{"formula": "intermetallic Sc5Co2Au", "sg": "Fmmm, orthorhombic", "case": "neutral Co_Au, 32-site supercell", "xc": "HISS", "density of states within about 0.4 eV of the Fermi energy [states/eV per atom]": 0.573}
{"formula": "intermetallic CoRh7Al8", "sg": "I4/mmm, tetragonal", "case": "two solute atoms near each other", "xc": "GGA-PBEsol", "density of states within about 0.4 eV of the Fermi energy [states/eV per atom]": 0.352, "pair interaction energy E_int (negative values indicate attraction) [eV]": -0.046}
{"formula": "Nb5MoC6", "sg": "P-62m", "xc": "HSE", "density of states within about 0.4 eV of the Fermi energy [states/eV per atom]": 0.566, "Voigt–Reuss–Hill shear modulus [GPa]": 130.8, "modulus of elasticity (Hill average) [GPa]": 343.7, "highest Γ-point phonon frequency of the simulation cell [cm⁻¹]": 708.3, "mixing energy relative to MoC and NbC in the P-6m2 structure [meV atom⁻¹]": 14.98, "Poisson's ratio (Hill)": 0.314}
{"formula": "Ba2IrGa", "sg": "R3m", "xc": "BLYP", "density of states within about 0.4 eV of the Fermi energy [states/eV per atom]": 0.840}
{"formula": "magnesium silicide Mg2Si", "sg": "P4/nmm, tetragonal", "case": "neutral O_i, 24-site supercell", "xc": "r²SCAN", "density of states within about 0.4 eV of the Fermi energy [states/eV per atom]": 0.201}
{"formula": "InSnSb", "sg": "F-43m", "xc": "WC", "remark": "doubtful", "density of states within about 0.4 eV of the Fermi energy [states/eV per atom]": 0.340}
{"formula": "As8Se3", "sg": "R-3m", "xc": "MS-B86bl", "density of states within about 0.4 eV of the Fermi energy [states/eV per atom]": 0.105}
{"formula": "yttrium lutetium gallium oxide Y6LuGaO", "sg": "F-43m, cubic", "xc": "r²SCAN+rVV10", "density of states within about 0.4 eV of the Fermi energy [states/eV per atom]": 0.845}
{"formula": "Sc2SbTe", "sg": "R3m", "xc": "TASK", "density of states within about 0.4 eV of the Fermi energy [states/eV per atom]": 0.530}
{"formula": "intermetallic Ni3Zn3Ga", "sg": "R-3m, rhombohedral", "case": "Hg_Ga, substitution level 1/4", "xc": "GGA-PBEsol", "density of states within about 0.4 eV of the Fermi energy [states/eV per atom]": 0.442}
{"formula": "scandium titanium nitride Sc2Ti2N3", "sg": "P-1, triclinic", "xc": "GAM", "density of states within about 0.4 eV of the Fermi energy [states/eV per atom]": 0.407}
{"formula": "intermetallic Ti5Co4Pd", "sg": "P4/mmm, tetragonal", "xc": "GGA-PBEsol", "density of states within about 0.4 eV of the Fermi energy [states/eV per atom]": 1.140, "spin polarization near the Fermi level [%]": 13.95, "maximum local spin moment [Bohr magnetons]": 0.745}